- clean Ru(0001) surface, reaction HfI4 → HfI3* + I* at a full inhibitor layer of (dimethylamino)trimethylsilane (bound by SiMe3(NMe2) → SiC5H14N* + ½ H2; 1.9 per nm²), 1.57 nm² cell, gas at 10 Pa: transition-state theory on optB88-vdW//r²SCAN+rVV10 (remark: not checked against measurements; from a constrained structure, not a true saddle; the inhibitors move aside, over an unknown barrier; the top may be a constrained point on the way into the layer; with estimated vibrations) log10 k_fwd (k_fwd in s⁻¹, adsorbed reactant) at 250 °C 12.4, log10 of the reaction probability at 250 °C -1.3
- ordered Ge₀.₂₅Si₀.₇₅ (P4̄m2, no. 115), Au_Ge, an ordered alloy: r²SCAN with HSE06 band edges (remark: this method missed its lab check on levels) zero-phonon transition energy for electron capture by the q = +1 defect 0.60 eV, Franck–Condon shift for electron capture at charge +1 0.11 eV, mean phonon energy Eph for capture of an electron by the +1 charge state 31 meV, Huang–Rhys factor (lower bound) for electron capture in the +1 charge state 3.7, classical barrier for electron capture by multiphonon emission at a center of charge +1 0.53 eV, emission bandwidth at 300 K for electron capture by a center of charge +1 0.19 eV
- fluorinated bixbyite In₂O₃(111), with 3.4 bridging F per nm², after replacing 1.7 O per nm² by 2 F each, 1.78 nm² cell: r²SCAN+rVV10 Ev of the slab relative to E_vac -7.48 eV, vacuum-aligned CBM energy of the slab -5.64 eV
- hydroxylated bixbyite Y2O3(111), with 3.1 bridging OH per nm², Si atom (in C3H9Si; bonded to 3 C, and to O of the surface) of the adsorbed product of the step O-H* + SiMe3(NMe2) → O-SiMe3* + HNMe2, coverage 0.52 per nm²: r²SCAN ΔSCF on r²SCAN+rVV10 geometries (remark: its lab check passed, but had no case like this; the product may have lower forms) Si 2p3/2 XPS binding energy referred to the vacuum level of the surface before adsorption and calibrated to a single measured peak 104.91 eV
- Ge-doped monoclinic (P21/c) ZrO₂ with 6.25% of the cation sites substituted, the dopants filling adjacent cation planes in turn, normal to the polar phase's c axis, stress-free, Zr30Ge2O64 cell: DFT-PBEsol (remark: not checked against measurements) average high-frequency dielectric constant ε∞ 5.27
- Sc2Pt (Pnma), r2SCAN structure, axes b < a < c: hybrid DFT (HSE06) vF (Fermi-surface average) 2.38 ×10⁵ m/s
- α-SnO, Y_Sn: r²SCAN+rVV10 net atomic charge of Y from Bader analysis, defect charge state +1 2.12 e
- the gas-phase dissociative ionization e⁻ + c-C4F7 → C4F6⁺ (SMILES FC1(F)[C]C(F)(F)C1(F)F) (rearranged) + F + 2 e⁻, parent molecule: heptafluorocyclobutyl radical: B2GP-PLYP-D3(BJ)//ωB97X-D3(BJ) (remark: not checked against measurements) 0 K thermochemical limit for the reaction 11.99 eV
- MoOCl₄(ads) on bare α-phase Al₂O₃(0001), coverage 0.73 per nm², intact: HSE06-D3//r²SCAN+rVV10 (remark: not checked against measurements; partly dissociated, with a bond stretched by over 18%; a bond of the surface opens) adsorption energy, defined as E(adsorbate/surface) − E(surface) − E(free adsorbate) -2.86 eV
- the intermediate in the aqueous cleavage of the Si-C bond of Si(OH)3-CH2SiH3 (a cluster model of SiC or SiCO) by HF2⁻, no further explicit waters, etchant at 1 mol/L, associative path; at this point: adduct: B3LYP-D4/C-PCM Si(central)–C(leaving) bond length 1.879 angstrom, interatomic distance between Si and F in the new bond 1.767 angstrom, angle of the new bond relative to the bond to the leaving group 92 deg
- reactant complex of the gas-phase reaction Ru(C2H5)Cp(CO) + B(OH)(OSiH3)2 → RuH(OB(OSiH3)2)(C2H5)Cp(CO), singlet; second reactant: a molecular model of boron's hydroxyl; surface modeled: silica: r²SCAN-D4//ωB97X-D3(BJ) (remark: not checked against measurements) enthalpy relative to the separated reactants at 298 K -32.4 kJ/mol
- amorphous SiO₂ surface with an OH density of 4.1 nm⁻², tetrakis(dimethylamido)hafnium adsorbed on a full inhibitor layer of 2,2,6,6-tetramethyl-3,5-heptanedione (enol) (bound by Hthd + OH* → C11H19O2* + H2O; 1.4 per nm²), 1.45 nm² cell: transition-state theory on r²SCAN+rVV10 (remark: not checked against measurements; one patch of a glass that a learned potential made; the reference layer relaxed to a lower form; the slab has a lower form; with estimated vibrations) Arrhenius parameter Ea of molecular desorption at 250 °C 0.78 eV, log10 of the pre-exponential for desorption of the adsorbed molecule without reaction, in s⁻¹, at 250 °C 19.1, log10[k_des,mol (s⁻¹)] at 150 °C 9.7, log10[k_des,mol (s⁻¹)] at 250 °C 11.5, log10[k_des,mol (s⁻¹)] at 350 °C 12.7
- O_Si in TiSi₂(111) (C54 phase, Si termination, depth 0.6 Å), axes a < b < c, O relaxes off the site: rev-vdW-DF2 (remark: the clean surface is partly reconstructed) vertical position of O above the clean surface's outermost atoms -0.52 angstrom, off-center displacement of O 0.95 angstrom, distance between O and the closest Ti atom 1.93 angstrom, net Bader charge of O -1.17 e, maximum atomic displacement d_max in the host 0.55 angstrom
- the reaction CHCH2CHC* → CCH2CHC* + H* on Ir(211): RPBE//rev-vdW-DF2 Ea from the adsorbed reactant 0.27 eV
- fluorinated β-Ga2O3(010), with 11.6 F per nm², reaction Ga* + F* + CH3OH(g) → Ga(OCH3)* + HF(g) at a top Ga atom (originally bonded to 3 F and 2 O), 1.37 nm² cell: r²SCAN+rVV10 (remark: not checked against measurements; the surface is metastable, as it has a lower form) reaction energy of ligand uptake -0.17 eV
- wurtzite-type GaN with magnesium substituted on 8.33% and titanium on 8.33% of the cation sites, (0001) film at +2% biaxial strain, one quasi-random Ga40Mg4Ti4N48 cell, single domain: r²SCAN+rVV10 (remark: not checked against measurements) e33 1.35 C/m2, e31 -0.24 C/m2, e15 -0.16 C/m2, effective piezoelectric stress coefficient e31,f of a clamped film -0.68 C/m2